Simulation summary

formula  symmetry  system  theory  remark  result
CMo<sub>3</sub>N<sub>3</sub>Ti  P3m1  neutral missing Mo atom (v<sub>Mo</sub>) (site 2 of 3), 32-atom supercell, elemental reference states  PBEsol  -  formation energy 4.8 eV
PdSe(11-20) slab  P6<sub>3</sub>/mmc  7.6 Å thick layer  r²SCAN+rVV10  -  work function 5.2 eV
GaIn<sub>3</sub>S<sub>2</sub>Se<sub>2</sub>  P3m1  neutral S-on-Se antisite (S<sub>Se</sub>) (site 2 of 2), calculated in a cell of 32 atoms  PBE+D3(BJ)  -  mean outward shift of the defect site's first shell of neighbours -0.024 Å; largest shift of a host atom 0.025 Å
AuAg3  P63/mmc  (0001) surface, 7.1 Å film  LDA  doubtful: it includes the strain energy of another functional's geometry  surface energy 1.2 J/m2